Computed values

When Li$_{2}$HfTiRh$_{2}$Sn$_{2}$ [P$\bar{4}$m2, no. 115] is calculated with DFT (r2SCAN), the nearest neighbours (Li–Sn) is 2.70 Å, the nearest neighbours (Li–Ti) is 2.70 Å, the nearest neighbours (Rh–Sn) is 2.73 Å, the nearest neighbours (Ti–Rh) is 2.73 Å and the nearest neighbours (Hf–Rh) is 2.76 Å. We ran DFT (r2SCAN) on CaB$_{2}$S$_{4}$ [Cccm, no. 66] and found that its bulk over shear modulus is 1.54, its longitudinal sound speed is 6.33 km/s, its transverse sound speed is 3.73 km/s, its mean sound speed is 4.13 km/s, its Debye temperature is 469 K and its minimum lattice thermal conductivity is 1.1 W/(m K). When KPbPdF$_{6}$ [Imma, no. 74] is calculated with hybrid DFT (HSE06), the theoretical least direct gap is 3.08 eV. When CoCrS$_{3}$ [P2$_{1}$/m, no. 11] is calculated with DFT (r2SCAN), the bulk over shear modulus is 1.61, the longitudinal sound speed is 5.82 km/s, the transverse sound speed is 3.39 km/s, the mean sound speed is 3.76 km/s, the Debye temperature is 441 K and the minimum lattice thermal conductivity is 1.1 W/(m K). We ran DFT (r2SCAN) on KClF$_{6}$ [R$\bar{3}$, no. 148] and found that its bulk over shear modulus is 1.89, its longitudinal sound speed is 3.50 km/s, its transverse sound speed is 1.95 km/s, its mean sound speed is 2.17 km/s, its Debye temperature is 268 K and its minimum lattice thermal conductivity is 0.71 W/(m K). We ran r2SCAN+rVV10 on BaSeF [C2/m, no. 12] and found that its electron mass (at 23° from the normal to the bc plane) is 1.3 m_e, its electron mass (at 23° from c) is 2.7 m_e and its electron mass (along b) is 4.4 m_e. When Rb$_{2}$SrBr$_{4}$ [Pbam, no. 55] is calculated with r2SCAN+rVV10, the distance to the next valence band is 0.04 eV. We ran r2SCAN shifted to the HSE06 gap on Rb$_{2}$AgEuF$_{6}$ [P$\bar{1}$, no. 2] and found that its theoretical onset above band gap is 0.02 eV, its onset of direct absorption at 10 per μm is 2.85 eV, its direct absorption at 589 nm is 0.00 per μm and its efficiency of an ideal solar cell 0.5 μm thick by direct absorption is 7.7 %.